Computed values

## CoNiB2 (Amm2, #38)
PBEsol results
atomic volume: 7.7 Å3/atom

## Cs3Bi2Br9 perovskite
PBE results
ΔEf: -1.37 eV atom⁻¹

## Zr2TiNb3 (P-6m2, #187)
LAK results
remark: doubtful: it includes the strain energy of another functional's geometry
ΔE_mix vs. P-6m2 ZrTi2 and P-6m2 ZrNb2: 19.77 meV/atom

## As2Se3 (C2/m, #12), neutral Se on the As site (3-fold site), simulation box of 30 atoms
PBE+D3(BJ) results
mean outward displacement of first-shell atoms from the defect site: 0.170 Å
maximum displacement of a host atom from its unrelaxed position: 0.264 Å

## HfZrSe2Te2 (P-3m1, #164), Nb on the Hf site, 1 in every 4 substituted
PET-OMat-S (machine-learned potential) results
remark: doubtful: it includes the strain energy of another functional's geometry
substitution energy E_sub: 1.25 eV

## γ-TiAl (110), 6.0 Å thick
PBE results
workfunction: 4.05 eV

## AuCuSn2 (P-3m1, #164)
PBEsol results
density of states within about 0.2 eV of the Fermi energy: 0.321 states/eV per atom
mean magnitude of the group velocity on the Fermi surface: 11.32 10⁵ m/s
VRH shear modulus G: 32.21 GPa
isotropic Young's modulus in the Voigt–Reuss–Hill (VRH) scheme: 86.69 GPa
elastic stiffness constant C11: 123.8 GPa
elastic stiffness constant C12: 83.42 GPa

## cinnabar-type HgTe (10-10), 9.6 Å thick
r²SCAN results
ionization potential (IP): 5.00 eV
measured: HgTe (F-43m): ionisation energy = 5.5 eV (photoelectric threshold)

## Ti3SeS2 (Cm), (010) surface, 6.5 Å film
r²SCAN results
ionization potential (IP): 3.79 eV

## ZrPtSe4, atomically thin sheet
PBEsol results
ionization potential (IP): 5.00 eV

## CdZnSSe (Pmc21, #26), neutral Zn vacancy, 32-site supercell, all Δμ = 0 relative to the elemental phases
PET-OMat-S (machine-learned potential) results
E_f: 3.42 eV

## fergusonite YNbO4 (010), 16.4 Å thick
PBE results
E_vac − E_CBM: 3.78 eV

## ordered Sb2Se1.5Te1.5 (C2/m, #12)
SevenNet-l3i5+D3(BJ) (machine-learned potential) results
ΔEf: -0.21 eV atom⁻¹

## AuAg12In3 (Pmmm, #47), Cd on the Ag site (site 5 of 5), with 8.33% cadmium
WC results
density of states within about 0.4 eV of the Fermi energy: 0.296 states/eV per atom

## TiSnS4, film with its surfaces parallel to the (110) planes, thickness: approx. 8 Å, indexing: ordered cell, substitution: Te for outermost S
PBEsol results
ionization potential (IP): 5.58 eV

## ordered Mg0.8Zn0.2O (001) (Immm, #71), 7.5 Å thick
SevenNet-l3i5 (machine-learned potential) results
surface energy σ: 2.10 J/m2